Calculated properties

Compound  Space group  Functional  Result
Au₄Zn₅Al  #12  r2SCAN meta-GGA  Au-5d N(EF) per eV per Au atom 0.054; Zn-3d N(EF) per eV per Zn atom 0.005; Al-3p N(EF) per eV per Al atom 0.28
Sc₄Mo₂Sn₃C₃  #15  r2SCAN meta-GGA  Sc-3d N(EF) per eV per Sc atom 0.21; Mo-4d N(EF) per eV per Mo atom 0.56; Sn-5s N(EF) per eV per Sn atom 0.017; Sn-5p N(EF) per eV per Sn atom 0.15; C-2p N(EF) per eV per C atom 0.070
PtSbSe  #198  r2SCAN meta-GGA  Pt-5d N(EF) per eV per Pt atom 0.49; Sb-5s N(EF) per eV per Sb atom 0.13; Sb-5p N(EF) per eV per Sb atom 0.23; Se-4p N(EF) per eV per Se atom 0.38
BaPt₂Au  #166  r2SCAN meta-GGA  Ba-5d N(EF) per eV per Ba atom 0.18; Pt-5d N(EF) per eV per Pt atom 0.59; Au-5d N(EF) per eV per Au atom 0.24
ZrCuAuAl  #186  r2SCAN meta-GGA  Zr-4d N(EF) per eV per Zr atom 0.95; Cu-3d N(EF) per eV per Cu atom 0.15; Au-5d N(EF) per eV per Au atom 0.10; Al-3p N(EF) per eV per Al atom 0.45
Nb4ZnC2Sb  P-6m2  r2SCAN meta-GGA  Nb-4d N(EF) per eV per Nb atom 0.68; Zn-3d N(EF) per eV per Zn atom 0.023; C-2p N(EF) per eV per C atom 0.077; Sb-5s N(EF) per eV per Sb atom 0.032; Sb-5p N(EF) per eV per Sb atom 0.10
Sc8RhAg2  C2/m  r2SCAN meta-GGA  Sc-3d N(EF) per eV per Sc atom 0.51; Rh-4d N(EF) per eV per Rh atom 0.15; Ag-4d N(EF) per eV per Ag atom 0.039
CoRh5Al6  Immm  r2SCAN meta-GGA  Co-3d N(EF) per eV per Co atom 0.40; Rh-4d N(EF) per eV per Rh atom 0.33; Al-3p N(EF) per eV per Al atom 0.14
LaIr₂GaP  #129  r2SCAN meta-GGA  La-5d N(EF) per eV per La atom 0.64; La-4f N(EF) per eV per La atom 0.095; Ir-5d N(EF) per eV per Ir atom 0.48; Ga-4s N(EF) per eV per Ga atom 0.045; Ga-4p N(EF) per eV per Ga atom 0.59; P-3p N(EF) per eV per P atom 0.29
Na3Pt9B5  Cmcm  r2SCAN meta-GGA  Pt-5d N(EF) per eV per Pt atom 0.11; B-2p N(EF) per eV per B atom 0.11
V₂Ni₉Ga  #123  r2SCAN meta-GGA  V-3d N(EF) per eV per V atom 1.66; Ni-3d N(EF) per eV per Ni atom 0.41; Ga-4s N(EF) per eV per Ga atom 0.014; Ga-4p N(EF) per eV per Ga atom 0.33
TiPd₄Zn₂Sn  #123  r2SCAN meta-GGA  Ti-3d N(EF) per eV per Ti atom 1.86; Pd-4d N(EF) per eV per Pd atom 0.27; Zn-3d N(EF) per eV per Zn atom 0.008; Sn-5s N(EF) per eV per Sn atom 0.090; Sn-5p N(EF) per eV per Sn atom 0.33
Ti₄Pd₅Cu  #123  r2SCAN meta-GGA  Ti-3d N(EF) per eV per Ti atom 0.93; Pd-4d N(EF) per eV per Pd atom 0.19; Cu-3d N(EF) per eV per Cu atom 0.056
MgAu₆Sn  #123  r2SCAN meta-GGA  Au-5d N(EF) per eV per Au atom 0.095; Sn-5s N(EF) per eV per Sn atom 0.11; Sn-5p N(EF) per eV per Sn atom 0.63
MnCo₃Zn  #63  r2SCAN meta-GGA  Mn-3d N(EF) per eV per Mn atom 0.34; Co-3d N(EF) per eV per Co atom 0.77; Zn-3d N(EF) per eV per Zn atom 0.029
YPt₅Al  #123  r2SCAN meta-GGA  Y-4d N(EF) per eV per Y atom 0.33; Pt-5d N(EF) per eV per Pt atom 0.51; Al-3p N(EF) per eV per Al atom 0.21